## α-Al2O3, Si_Al-Mg_Al associate, in its lowest form at each charge
HSEsol results
remark: the pair may not be bound; its two charges lie on unlike sites or axes; not checked against measurements
transition level ε(0/2−) measured from the VBM: 7.54 eV
pressure derivative of the (0/-2) level position above the valence-band maximum: 39 meV/GPa
pressure coefficient of EC − ε(0/-2): 10 meV/GPa

## Pb-for-Te substitution in a freestanding 2H-phase MoTe2 monolayer
dielectric-dependent range-separated hybrid r2SCAN results
remark: the defect holds the carrier little better than the perfect sheet does; such values missed their lab check
transition level ε(1−/2−) measured from the VBM: 1.92 eV
transition level ε(1−/2−) measured down from the CBM: -0.02 eV
ε(-1/-2) vs. vacuum: -3.48 eV

## one excess Ag atom in amorphous carbon hydrogenated to 36 at.% H, mean over cells' lowest sites
r2SCAN+rVV10 on r2SCAN geometries results
remark: not checked against measurements; the glass is a bond-switching model; charge or spin leaves the guest in some cells; an electronic state is unsure
transition level ε(1+/0) measured from the VBM: 1.02 eV
acceptor ionization energy (0/1−): 2.02 eV

## 3C-SiC (space group F-43m), Ag on Si's site, net spin 3 μB at charge 0 and 2 μB at charge -1
HISS results
remark: the spin is unsure; this method missed its lab check
acceptor ionization energy (0/1−): 1.91 eV
transition level ε(0/1−) measured down from the CBM: 0.84 eV